First-principles data

compound & case & functional & remark & result \\
\hline
dimerized Si(100)-(2×1) slab with one Si–OH and one Si–H bond per dimer (all Si–OH on the same side of the row) & band of the Hf-O stretch of O bonded to Hf and Si (mixed with the motion of the slab's own bonds; Si-O stretch of O bonded to Hf and Si; one mode per cell) at the reacting site after the step O-H* + Hf(NEtMe)4 → O-Hf(NEtMe)3* + HNEtMe, computational cell 1.2 nm² in area & r2SCAN+rVV10 & not checked against measurements; the product may have lower forms & out-of-plane IR intensity per cell 8.3 km/mol \\
amorphous SiO$_{2}$ with a surface OH density of 4.1 nm⁻² & band of the N-C stretch of CH3 bonded to N (mixed with the N-C stretch of CH2 bonded to C and N; one mode per cell) at the reacting site after the step O-H* + (O)2Hf(NEtMe)2* → (O)3Hf(NEtMe)* + HNEtMe (earlier: Hf(NEtMe)4 binds at O-H and loses NEtMe as HNEtMe, then the grafted group loses NEtMe as HNEtMe to another O-H), computational cell 1.5 nm² in area & DFT-PBEsol & not checked against measurements; one small patch, and a learned potential made the glass; the product may have lower forms; rough, from few k-points & absolute IR intensity A per cell (E ∥ surface, both directions summed) 53 km/mol \\
hydroxylated monoclinic HfO2(-111), with 2.3 terminal OH and 2.3 bridging OH per nm² & band of the antisymmetric Hf-O stretch of O bonded to four Hf (mixed with the Hf-O stretch of OH bonded to two Hf; one mode per cell) at the reacting site after the step O-HfCl3* + H2O → O-HfCl2(OH)* + HCl (earlier: HfCl4 binds at O-H and loses Cl as HCl), 1.3 nm² cell & DFT-PBEsol & not checked against measurements; the product may have lower forms; less sure, as it couples to atoms that were held & out-of-plane IR intensity per cell 5.9 km/mol \\
clean h-La$_{2}$O$_{3}$(0001) surface & band of the C-H stretch of CH3 bonded to N (the highest in wavenumber of 3 such; one mode per cell) at the reacting site after the step SiMe3(NMe2) → SiMe3* + NMe2*, computational cell 1.2 nm² in area & r2SCAN+rVV10 & not checked against measurements; the product may have lower forms & out-of-plane IR intensity per cell 26 km/mol \\
bare Ru(0001) & band of the symmetric C-H stretch of CH3 bonded to Pt (3 modes per cell) at the reacting site after the step Pt(MeCp)Me3 → C9H15Pt* + H* (Pt(MeCp)Me3 dissociates at a C-H bond of the ring's methyl), 1.0 nm² cell & rev-vdW-DF2 & not checked against measurements; the product may have lower forms & out-of-plane IR intensity per cell 21 km/mol \\
bare Ir(111) & band of the antisymmetric deformation of CH3 bonded to O (2 modes per cell) at the reacting site before the step OMe* + H* → MeOH (earlier: MeOH dissociates at a bond to H), 1.0 nm² cell & DFT-PBEsol & not checked against measurements & out-of-plane IR intensity per cell 0.8 km/mol \\
amorphous InGaZnO$_{4}$ with a surface OH density of 6.9 nm⁻² & band of the Si-H stretch of SiH2 bonded to N and O (the higher in wavenumber of 2 such; one mode per cell) at the reacting site before the step O-SiH2(NEt2)* + H2O → O-SiH2(OH)* + HNEt2 (earlier: SiH2(NEt2)2 binds at O-H and loses NEt2 as HNEt2), computational cell 1.2 nm² in area & rev-vdW-DF2 & not checked against measurements; one small patch, and a learned potential made the glass & out-of-plane IR intensity per cell 0.9 km/mol \\
(0001) surface of β-Si$_{3}$N$_{4}$ bearing 6.0 NH$_{2}$ and 6.0 NH per square nanometer & band of the bend of NH bonded to two Si (the lower in wavenumber of 2 such; 3 modes per cell) at the reacting site before the step N-H* + HfBr4 → N-HfBr3* + HBr, computational cell 1.5 nm² in area & r2SCAN+rVV10 & not checked against measurements & out-of-plane IR intensity per cell 1.6 km/mol \\